At the optPBE-vdW level, the (110) surface of La3IrPt (C2/m) (8.2 Å film) (remark: doubtful: it includes the strain energy of another functional's geometry) shows an E_surf of 1.04 J/m2.
According to DFT (r2SCAN), Al₄CoPt₂(101̄1) surface (R3̄m) (10.7 Å film) has an E_surf of 1.95 J/m2.
At the DFT (PBEsol) level, ordered In₀.₂Ga₀.₂Al₀.₆Sb(010) surface (Cm) (4.4 Å film) shows an E_surf of 0.49 J/m2.
According to DFT (PBEsol), CoGaMnRh(110) surface (F4̄3m) (4.1 Å film) has an E_surf of 2.19 J/m2.
At the DFT (r2SCAN) level, the (100) surface of YTiGe (I4/mmm) (6.0 Å film) shows an E_surf of 1.69 J/m2.
According to vdW-DF2, Ge₃Ni₂O₈(110) surface (C2/m) (14.6 Å film) (remark: doubtful: it includes the strain energy of another functional's geometry) has an E_surf of 1.15 J/m2.
According to DFT (r2SCAN), InZr₅(010) surface (Cmmm) (6.8 Å film) has an E_surf of 1.82 J/m2.
At the PET-OMat-S (machine-learned potential) level, InLa₃Ru(101̄0) surface (P6₃/mmc) (19.5 Å film) shows an E_surf of 0.42 J/m2.